Calculated properties

Na<sub>2</sub>LuMoO<sub>8</sub>P [Ibca, no. 73], H<sub>i</sub> / r2SCAN with HSE06 band edges (remark: further charges may be stable) / (+/−) charge transition level above the VBM: 4.49 eV / (+/−) charge transition level below the CBM: 1.22 eV
Sr3Ta6Si4O26 [P-62m], Sm on Sr's site / r2SCAN with HSE06 band edges (remark: 4f levels left out) / (+/0) charge transition level above the VBM: 4.70 eV / (+/0) charge transition level below the CBM: 0.01 eV
calcium chromate(VI) [I4<sub>1</sub>/amd, no. 141], Dy<sub>Ca</sub> / r2SCAN with HSE06 band edges (remark: further charges may be stable; Its formation energy is below zero at every Fermi level, so either the crystal takes up this defect in bulk, or a competing phase that would limit it isn't listed) / E<sub>ZPL</sub> (hole capture, initial charge 0): 2.57 eV / Franck-Condon shift d<sub>FC</sub> for capture of a hole by a center of charge 0: 0.84 eV / mean phonon energy of the q → q + 1 hole-capture transition with q = 0: 82 meV / lower bound on the HR factor for hole capture at charge 0: 10.3 / classical barrier ΔE<sub>b</sub> for non-radiative hole capture in the 0 charge state: 0.88 eV / E<sub>em</sub> (radiative h⁺ capture, initial charge 0): 1.72 eV
zinc-blende aluminium nitride(110) slab, terminated by AlN over AlN, from the bulk band edges / HSE06 / electron affinity (EA): 2.32 eV; vs measured: AlN (phase not stated): electron affinity = 1.9 eV (clean surface, approximate)
CuLa<sub>3</sub>SiS<sub>7</sub>(11-20) slab [P6<sub>3</sub>, no. 173], terminated by a half layer of Cu<sub>2</sub>Si<sub>2</sub>S<sub>2</sub> over 2 S, from the bulk band edges / r2SCAN / IP: 5.51 eV
SrAlO<sub>4</sub>B(110) slab [Pccn, no. 56], terminated by O over O / r2SCAN / surface energy σ: 0.68 J/m^2
AlNiLa<sub>3</sub>S<sub>7</sub> [P6<sub>3</sub>, no. 173], Ni vacancy hopping, ion charge: 2, path: the easiest / HSE06 on a learned potential's paths / migration barrier: 0.88 eV
MoBaO<sub>3</sub>(001) slab [Cm, no. 8], terminated by Mo over BaO<sub>3</sub>, from the bulk band edges / r2SCAN+U / electron affinity (EA): 4.14 eV
monoclinic hafnium(IV) oxide [P2<sub>1</sub>/c, no. 14], Sn<sub>Hf</sub>–Sr<sub>Hf</sub> center / HSE06 / total magnetisation (charge state -2): 0 μB
VMg<sub>4</sub>N<sub>4</sub>(001) slab [P-1, no. 2], terminated by a half layer of Mg over N, from the bulk band edges / r2SCAN / IP: 3.30 eV
anatase titanium(IV) oxide [I4<sub>1</sub>/amd, no. 141], H<sub>i</sub>–H<sub>i</sub> center / r2SCAN / binding energy E<sub>b</sub> (positive means attraction) for H<sub>i</sub><sup>•</sup> + H<sub>i</sub><sup>•</sup> → (H<sub>i</sub>-H<sub>i</sub>)<sup>••</sup>: 0.01 eV
GdHBrCl [P-3m1, no. 164] / HSE06 / theoretical band gap of the monolayer: 5.24 eV
rhombohedral BaTiO3 [R3m], Ba vacancy, in the growth that favours it most / r2SCAN with HSE06 band edges / E<sub>form</sub> at the VBM (q = +2): 2.23 eV / E<sub>form</sub> at the VBM (q = +1): 2.98 eV / E<sub>form</sub> at the VBM (q = -2): 5.37 eV
Sr<sub>2</sub>MgB<sub>2</sub>O<sub>6</sub>(20-1) slab [C2/m, no. 12], terminated by O (out of BO) over B (out of BO) and Sr, from the bulk band edges / HSE06 / electron affinity (EA): 1.32 eV
α-zinc metaphosphate(110) slab [C2/c, no. 15], terminated by O over ZnO, from the bulk band edges / HSE06 / IP: 9.18 eV
Mg3WO6 [R-3], W on Mg's site / HSE06 / (4+/3+) charge transition level above the VBM: 2.66 eV / (4+/3+) charge transition level below the CBM: 2.14 eV / (3+/2+) charge transition level above the VBM: 3.06 eV / (3+/2+) charge transition level below the CBM: 1.75 eV / (2+/+) charge transition level above the VBM: 3.51 eV / (2+/+) charge transition level below the CBM: 1.30 eV
CdAg<sub>2</sub>SiS<sub>4</sub> [Pmn2<sub>1</sub>, no. 31], V<sub>Si</sub> / HSE06 (remark: further charges may be stable) / (2−/3−) charge transition level above the VBM: 1.93 eV / (2−/3−) charge transition level below the CBM: 0.28 eV / (3−/4−) charge transition level above the VBM: 1.96 eV / (3−/4−) charge transition level below the CBM: 0.24 eV
tetradymite-type Sb<sub>2</sub>Te<sub>2</sub>Se(01-111) slab, terminated by Te over Sb, from the bulk band edges / r2SCAN+rVV10 / electron affinity (EA): 4.36 eV
LaMg3 [Fm-3m], (100) surface, ending in LaMg over 2 Mg / r2SCAN / workfunction: 3.10 eV
C<sub>28</sub>H<sub>28</sub>CdCl<sub>2</sub>N<sub>8</sub>(100) slab [P-1, no. 2], terminated by a half layer of H over CH, CH (out of C<sub>2</sub>H<sub>3</sub>Cl), C (out of 3 C), H, C, CH, 2 C (out of 3 C), CH<sub>2</sub>Cl (out of C<sub>2</sub>H<sub>3</sub>Cl), H, H, H, C<sub>2</sub>N<sub>2</sub>, a half layer of H and H / r2SCAN+rVV10 / surface energy σ: 0.20 J/m^2
In<sub>2</sub>Te [Cmcm, no. 63], V<sub>In</sub><sup>×</sup>, Wyckoff 4c, x = 0, y = 0.34, z = 0.25, indium-rich / r2SCAN+rVV10 / formation enthalpy: 0.54 eV
Sr<sub>5</sub>Sb<sub>3</sub>F(101) slab [I4/mcm, no. 140], terminated by a half layer of Sr over Sb, from the bulk band edges / HSE06 / IP: 2.29 eV
cubic disilver oxide(221) slab [Pn-3m, no. 224], terminated by a half layer of Ag over O, from the bulk band edges / r2SCAN / electron affinity (EA): 4.94 eV
ScFe6Ge4 [R-3m], (0001) surface, ending in half a plane of ScGe2 over 3 Fe / r2SCAN / vertical relaxation of surface scandium (negative towards the centre of the slab): -0.05 angstrom
germylpotassium [P2<sub>1</sub>/m, no. 11], Ga<sub>Ge</sub>, μ<sub>i</sub> fixed by the host's decomposition phases / r2SCAN with HSE06 band edges (remark: further charges may be stable) / E<sub>form</sub> at the VBM (q = +1): -0.86 eV / E<sub>form</sub> at the VBM (q = 0): 1.15 eV / E<sub>form</sub> at the VBM (q = -1): 3.00 eV
alpha-Al2O3 [R-3c], F on O's site next to interstitial O / HSE06 (remark: the host may rearrange around F_O–O_i(+2); shallow levels aren't counted) / highest stable charge state: 2 e
RuZn3 [I4/mmm], (001) surface, ending in half a plane of Zn over Zn / r2SCAN / surface energy σ: 1.64 J/m^2
InPtSr [Pnma, no. 62], V<sub>Sr</sub><sup>×</sup>, strontium chemical potential at its upper limit / r2SCAN / formation energy of the unrelaxed defect: 3.06 eV / net moment change: 0.0 μB
4H-carborundum, As<sub>Si</sub>–As<sub>Si</sub> center / r2SCAN / binding energy E<sub>b</sub> (positive means attraction) for As<sub>Si</sub><sup>•</sup> + As<sub>Si</sub><sup>•</sup> → (As<sub>Si</sub>-As<sub>Si</sub>)<sup>••</sup>: -0.47 eV
Sn<sub>3</sub>Zn<sub>3</sub>Cu<sub>6</sub>Se<sub>4</sub>S<sub>8</sub> [Cm, no. 8], S<sub>Se</sub>, Wyckoff site 2a, (x, y, z) = (0.22, 0, 0.42), atomic chemical potentials minimizing the defect formation energy / r2SCAN with HSE06 band edges / E<sub>form</sub> at the VBM (q = 0): -0.03 eV
IGZO [R3m, no. 160], Sr<sub>In</sub>, in the growth environment that most promotes this defect / r2SCAN with HSE06 band edges (remark: further charges may be stable) / E<sub>form</sub> at the VBM (q = +1): 3.58 eV / E<sub>form</sub> at the VBM (q = 0): 2.73 eV / E<sub>form</sub> at the VBM (q = -1): 3.42 eV
aluminium diboride [P6/mmm, no. 191], V<sub>B</sub><sup>×</sup>, boron chemical potential at its upper limit / r2SCAN / formation energy of the unrelaxed defect: 2.61 eV